* thortveitite-type magnesium pyroarsenate, under uniaxial strain of -1% in the [100] direction: GGA-PBE CBM effective mass 0.40 m_0